O migration by the interstitial mechanism in Ru [P63/mmc] (in the fastest direction, along [001]) was studied in r2SCAN+rVV10 + harmonic transition-state theory on rescaled r2SCAN geometries and vibrations (remark: the same calculation in r2SCAN missed its lab check on diffusivities; reaching this path from the most stable site may cost more), where its log10 of the diffusivity in m²/s (100 °C) equals -21.9, its log10 of the diffusivity in m²/s (400 °C) equals -15.0, its log10 of the diffusivity in m²/s (800 °C) equals -11.8, its activation energy of diffusion (Arrhenius slope at 400 °C) equals 1.14 eV and its log10 of the diffusion prefactor D0 in m²/s (400 °C) equals -6.5. Within r2SCAN + harmonic transition-state theory, Cl migration by the interstitial mechanism in Pd [Fm-3m] (remark: not checked against measurements; run without spin, though r2SCAN would give the crystal moments; most of the impurity would be trapped at vacancies, so a measured diffusivity would be lower) is found to have a log10 of the diffusivity in m²/s (100 °C) of -11.3, a log10 of the diffusivity in m²/s (400 °C) of -9.1, a log10 of the diffusivity in m²/s (800 °C) of -8.0, an activation energy of diffusion (Arrhenius slope at 400 °C) of 0.37 eV and a log10 of the diffusion prefactor D0 in m²/s (400 °C) of -6.3. Migration of the O interstitial in Ta$_2$N [No. 162] (along the fastest diffusion direction, in the (001) plane) was studied in r2SCAN + harmonic transition-state theory (remark: not checked against measurements), where its log10 of the diffusivity in m²/s (100 °C) equals -23.3, its log10 of the diffusivity in m²/s (400 °C) equals -15.9, its log10 of the diffusivity in m²/s (800 °C) equals -12.4, its activation energy of diffusion (Arrhenius slope at 400 °C) equals 1.24 eV and its log10 of the diffusion prefactor D0 in m²/s (400 °C) equals -6.6. a single F atom inserted into amorphous TiSi (mean across supercells, quantum tunneling not included) was studied in RPBE + harmonic transition-state theory on rescaled r2SCAN geometries and vibrations (remark: not checked against measurements; a site's energy may be too low, if the glass itself settled; a most stable site has a host atom moved to another place, and a lower one may have been missed; a saddle's energy may be too low, if the glass itself settled; for H in metallic glasses such barriers are mostly above the measured ones; a learned potential made the glass; may be off by several orders of magnitude), where its log10 of the diffusivity in m²/s (25 °C) equals -34.4, its log10 of the diffusivity in m²/s (100 °C) equals -28.8 and its log10 of the diffusivity in m²/s (400 °C) equals -18.8. Migration of the F interstitial in Ta [No. 229] was studied in RPBE + harmonic transition-state theory on rescaled r2SCAN geometries and vibrations (remark: not checked against measurements), where its log10 of the diffusivity in m²/s (100 °C) equals -12.6, its log10 of the diffusivity in m²/s (400 °C) equals -10.2, its log10 of the diffusivity in m²/s (800 °C) equals -9.1, its activation energy of diffusion (Arrhenius slope at 400 °C) equals 0.39 eV and its log10 of the diffusion prefactor D0 in m²/s (400 °C) equals -7.3. Within r2SCAN + harmonic transition-state theory, migration of the H interstitial in W [No. 229] (without tunneling correction) (remark: this method missed its lab check on activation energies) is found to have a log10 of the diffusivity in m²/s (100 °C) of -9.6, a log10 of the diffusivity in m²/s (400 °C) of -8.3, a log10 of the diffusivity in m²/s (800 °C) of -7.7, an activation energy of diffusion (Arrhenius slope at 400 °C) of 0.22 eV and a log10 of the diffusion prefactor D0 in m²/s (400 °C) of -6.7. Within r2SCAN + harmonic transition-state theory, H migration by the interstitial mechanism in TiB2 [P6/mmm] (no tunneling, in the slowest direction, along [001]) (remark: not checked against measurements) is found to have a log10 of the diffusivity in m²/s (100 °C) of -27.3, a log10 of the diffusivity in m²/s (400 °C) of -17.7, a log10 of the diffusivity in m²/s (800 °C) of -13.3, an activation energy of diffusion (Arrhenius slope at 400 °C) of 1.59 eV and a log10 of the diffusion prefactor D0 in m²/s (400 °C) of -5.8. Within PBEsol + harmonic transition-state theory on rescaled r2SCAN geometries and vibrations, migration of the Cl interstitial in TiN [No. 225] (stable configuration: substitutional Cl on the N sublattice plus the ejected N atom) (remark: not checked against measurements; the small cell strains the interstitial, raising its energy; the small cell strains the saddle, raising its energy; most of the impurity would be trapped at vacancies, so a measured diffusivity would be lower) is found to have a log10 of the diffusivity in m²/s (100 °C) of -46.0, a log10 of the diffusivity in m²/s (400 °C) of -28.8, a log10 of the diffusivity in m²/s (800 °C) of -20.9, an activation energy of diffusion (Arrhenius slope at 400 °C) of 2.84 eV and a log10 of the diffusion prefactor D0 in m²/s (400 °C) of -7.5.